| Crystal | Case | Method | Remark | Result |
|---|---|---|---|---|
| V_O with added N near the a-HfO2/a-In3GaZn2O8 interface | depth in a-HfO2 = 0.1 Å, relative to interface 1 | TASK | one site in one model; includes a wider rearrangement of the stack; the same calculation in HSE06 missed its lab check | thermodynamic transition level ε(+5/+4) relative to the valence band maximum of amorphous In3GaZn2O8 0.71 eV; thermodynamic transition level ε(+5/+1) relative to the valence band maximum of amorphous In3GaZn2O8 0.56 eV |
| V_O with added N near the a-Al2O3/a-In3GaZn2O8 interface | depth in a-In3GaZn2O8 = 6.7 Å, relative to interface 2 | TASK | one site in one model; one charge is only metastable; the glass itself may hold the carrier; includes a wider rearrangement of the stack; an unsure charge correction; its depth differs with its charge; the same calculation in HSE06 missed its lab check | thermodynamic transition level ε(+5/+4) relative to the valence band maximum of amorphous In3GaZn2O8 -0.06 eV |